Calculated properties

Within r2SCAN+rVV10, zinc blende Al$_{0.83}$Sc$_{0.17}$N doped with 16.7% In on the cation sites (zero external stress, random alloy modelled by one Al$_{32}$Sc$_{8}$In$_{8}$N$_{48}$ SQS) (remark: not checked against measurements) is found to have an energy relative to the wurtzite phase of 61.2 meV per formula unit.
An Os-on-Hf substitution (OsHf) in monoclinic hafnium(IV) oxide (μ$_{tot}$(q = -3) = 1 μB, μ$_{tot}$(q = -4) = 0 μB, q = -3 in a metastable atomic configuration) was studied in r2SCAN meta-GGA (remark: one charge is never the lowest (negative U); the host also self-traps holes; such values missed their lab check), where its emission width at 0 K (hole capture at charge -4) equals 0.49 eV.
the reactant complex of the gas-phase reaction Hf(CH3)2Cp2 + SiF(OH)(OSiH3)2 → Hf(OSiF(OSiH3)2)(CH3)Cp2 + CH4 (singlet; second reactant: a molecular model of a silanol beside a fluoride; surface modeled: silica) was studied in PW6B95-D3(BJ)//ωB97X-D3(BJ) (remark: not checked against measurements), where its enthalpy at 298 K relative to the separated reactants equals -29.3 kJ/mol.
A Mn-on-Ga substitution (MnGa) in gallium monoarsenide (GaAs) (spin magnetic moments of 4 and 5 μB in charge states 0 and -1, respectively) was studied in HSE06 hybrid DFT (remark: depends on the cell's size; such values missed their lab check), where its relaxation energy (charge 0, from the geometry of charge -1) equals 0.04 eV, its Huang Rhys factor (charge 0, from the geometry of charge -1) equals 2.2, its effective phonon energy (charge 0, along the 0/-1 configuration coordinate) equals 14 meV, its relaxation energy (charge -1, from the geometry of charge 0) equals 0.05 eV, its Huang Rhys factor (charge -1, from the geometry of charge 0) equals 2.5 and its effective phonon energy (charge -1, along the 0/-1 configuration coordinate) equals 16 meV.
Within PBE0-D3(BJ)//ωB97X-D3(BJ), the gas-phase ion-pair formation e⁻ + AlMe(SH) → Al(SH)⁺ + CH3⁻ + e⁻ (remark: not checked against measurements) is found to have a thermochemical threshold energy at 0 K of 10.33 eV.
Pd on Si's site in α-quartz SiO2 (space group P3221) (net spin 2 μB at charge 0 and 1 μB at charge -1, in a metastable form at charge 0) was studied in r2SCAN meta-GGA (remark: a lower state was found; such values missed their lab check), where its relaxation energy (charge 0, from the geometry of charge -1) equals 0.90 eV, its Huang Rhys factor (charge 0, from the geometry of charge -1) equals 37, its effective phonon energy (charge 0, along the 0/-1 configuration coordinate) equals 16 meV, its relaxation energy (charge -1, from the geometry of charge 0) equals 0.98 eV, its Huang Rhys factor (charge -1, from the geometry of charge 0) equals 36 and its effective phonon energy (charge -1, along the 0/-1 configuration coordinate) equals 19 meV.
Within r2SCAN meta-GGA, the Σ43 (335)[1-10] symmetric tilt grain boundary in fcc Ag (remark: not checked against measurements; a lower structure may exist; may depend on the cell's size) is found to have a work of separation of 1.66 J/m².
Within r2SCAN-D4/SMD//B3LYP-D4, HF$_{2}$⁻-induced splitting of Sn(OH)$_{3}$-OSn(OH)$_{3}$ (SnO$_{2}$ model cluster) at its Sn–O bond under aqueous conditions (1 further explicit water, etchant at 1 mol/L, a path on which the metal first binds the new group) (remark: this method missed its lab check; the change with temperature is unreliable; the metal has fewer neighbors than in many solids, so may react far more easily than its film; the metal may hold too few waters; with so few waters the separated reactants lie too high, so the etchant seems too reactive; ωB97M-V's barriers on metals are below measured ones; forms with a further bridge, which can be much lower, were left out) is found to have a log10 of the Eyring rate per bond in s⁻¹ (80 °C, 1 mol/L of etchant) of 6.0.
the gas-phase reaction InCl2(dmae) → InCl2 + dmae (dmae: 2-dimethylaminoethoxo) was studied in PBE0-D3(BJ) (remark: not checked against measurements), where its bond dissociation enthalpy at 298 K equals 357.7 kJ/mol and its reaction entropy at 298 K and 1 bar equals 205 J/(mol K).
dissociative electron attachment to gas-phase CoF(CO)$_{3}$ yielding Co(CO)$_{3}$⁻ + F was studied in PBE0-D3(BJ)//ωB97X-D3(BJ) (remark: not checked against measurements; the double hybrid and the other functionals disagree; a ground state's spin is unsure), where its thermochemical threshold energy at 0 K equals 2.58 eV.
Within PW6B95-D3(BJ)//ωB97X-D3(BJ), the gas-phase reaction H2O + SiH(NH2)3 → H2 + Si(OH)(NH2)3 (second reactant: a molecular model of a hydride on nitride; surface modeled: silicon nitride) (remark: not checked against measurements) is found to have a reaction enthalpy at 298 K of -107.2 kJ/mol.
rutile TiO$_{2}$ with 2 Al_Ti and 1 V_O per 16-f.u. cell (film orientation: (001), biaxial strain: +2%, space group: Cm, configuration: lowest in energy found) was studied in DFT-LDA (remark: not checked against measurements; the rutile cell can't hold a distortion that may lower it), where its strain energy relative to the stress-free cell equals 24.9 meV per formula unit and its mean in-plane stress (positive if tensile) equals 6.3 GPa.
Within r2SCAN meta-GGA, a H–vacancy defect pair ($\mathrm{H_{i}}$–$\mathrm{V_{As}}$) in cubic boron monoarsenide (space group F$\bar{4}$3m) (most stable geometry for each charge state) (remark: not checked against measurements) is found to have a lowest principal value of the elastic dipole (positive if it expands the crystal) (charge +1, Fermi level at the valence band top) of 1.6 eV, a middle principal value of the elastic dipole (positive if it expands the crystal) (charge +1, Fermi level at the valence band top) of 1.6 eV and a highest principal value of the elastic dipole (positive if it expands the crystal) (charge +1, Fermi level at the valence band top) of 4.9 eV.
The reaction [C4H8O]H* + MoO2Cl2 → [C4H8O]MoOCl2(OH)* at a full inhibitor layer of butanal (bound by butanal + H* → C4H9O*; 3.0 per nm²), less one molecule per cell, on hydroxylated monoclinic ZrO2(-111), with 4.5 bridging OH per nm² (1.33 nm² cell, gas at 10 Pa) was studied in transition-state theory on r2SCAN+rVV10 (remark: not checked against measurements; the product can fall back, so it assumes a further step that takes 1 s; with estimated vibrations), where its log10 of the net rate per site in s⁻¹, ignoring competing reactions (250 °C) equals -19.5, its log10 of the net rate per site in s⁻¹, ignoring competing reactions (400 °C) equals -15.2 and its log10 of the net rate per site in s⁻¹, ignoring competing reactions (550 °C) equals -13.8.
An O atom (bonded to 2 In and 2 Zn; 3.54 Å from the defect) at an O vacancy holding one H (charge +1; as H on metal; the missing O was bonded to 3 In; nearest metals In at 2.0 Å, In at 2.3 Å, In at 2.5 Å, Zn at 3.6 Å and In at 3.7 Å) in amorphous 3:1:2 indium-gallium-zinc oxide was studied in LAK on r2SCAN geometries (remark: such values missed their lab check; a learned potential made the glass), where its quadrupole coupling C_Q of ¹⁷O equals 3.25 MHz.
Within ωB97M-V//ωB97X-D3(BJ), the dissociation of gas-phase B(SiCl$_{3}$)Cl$_{2}$⁺ into B(SiCl$_{3}$)Cl⁺ and Cl (remark: not checked against measurements) is found to have a dissociation energy at 0 K of 2.37 eV.
Within B2GP-PLYP-D3(BJ)//ωB97X-D3(BJ), the unimolecular gas-phase decomposition of CoCl(CO) to CoCl + CO (remark: not checked against measurements; spin-contaminated; an electronic state is unsure) is found to have a bond dissociation energy at 0 K of 2.66 eV.
gaseous ZnMe(SiMe3)⁻ (doublet, anion of: methyl(trimethylsilyl)zinc) was studied in ωB97X-D3(BJ) (remark: the ion is at best metastable), where its Zn-C distance (center to ligand) equals 2.023 Å, its Zn-Si distance equals 2.420 Å and its C-Zn-Si angle equals 134 degrees.
Within ωB97M-V//ωB97X-D3(BJ), ion-pair production in the gas phase (e + NiCl$_{2}$(OH$_{2}$) → NiCl(OH$_{2}$)⁺ + Cl⁻ + e) (remark: not checked against measurements) is found to have a thermochemical threshold energy at 0 K of 7.81 eV.
an intermediate of the gas-phase ligand exchange MoOF4 + Al(CH3)3 → MoO(CH3)F3 + Al(CH3)2F (singlet, with both the old and the new bonds) was studied in ωB97M-V//ωB97X-D3(BJ) (ωB97X-V for some structures) (remark: not checked against measurements), where its enthalpy at 298 K relative to the separated reactants equals -67.3 kJ/mol.
the gas-phase reaction Hf(allyl)(NMe2)3 → Hf(NMe2)3 + allyl was studied in a collision-limit estimate on ωB97M(2)//PBE0-D3(BJ) (remark: not checked against measurements), where its log10 of an upper bound on the high-pressure rate constant in s⁻¹ (200 °C) equals -13.2, its log10 of an upper bound on the high-pressure rate constant in s⁻¹ (300 °C) equals -7.6 and its log10 of an upper bound on the high-pressure rate constant in s⁻¹ (400 °C) equals -3.6.
Within r2SCAN + T-matrix and Boltzmann transport, a Zr-on-In substitution (ZrIn) in bixbyite diindium trioxide (space group Ia$\bar{3}$) (In site with C2 symmetry, charge state +1, free-carrier scattering neglected, defect concentration 1 × 10²⁰ cm⁻³, at 300 K, within the RTA) (remark: this method missed its lab check on dopants that give free carriers; the defect's scattering is probably a little low) is found to have a phonon frequency (below which 50% of the heat is carried) of 1.5 THz and a phonon mean free path (below which 50% of the heat is carried) of 120 nm.
XeF2 adsorbed on β-Si3N4(0001) with 6.0 OH and 6.0 NH per nm² (coverage 0.67 per nm², intact) was studied in r2SCAN+rVV10 (remark: not checked against measurements; the surface is metastable, as it has a lower form; at best metastable, as a reacted form is lower in r2SCAN+rVV10), where its adsorption energy (negative if bound) equals -0.50 eV.
An O atom (neighbours Ga at 1.87 Å (which has 4 O), Ga at 1.98 Å (5 O), In at 2.16 Å (5 O); 2.53 Å from the defect) at interstitial H (charge 0; as H on metal; nearest metals In at 2.0 Å, Ga at 2.1 Å, Ga at 2.7 Å, Ga at 2.7 Å and In at 2.8 Å) in amorphous InGaZnO4 (cooled at 3 K/ps) was studied in LAK on r2SCAN geometries (remark: a learned potential made the glass; the structure isn't a minimum in HSE06; this form is never the stable one in HSE06), where its net s spin on the atom (in its PAW sphere) equals 0.002 electrons and its net p spin on the atom (in its PAW sphere) equals 0.080 electrons.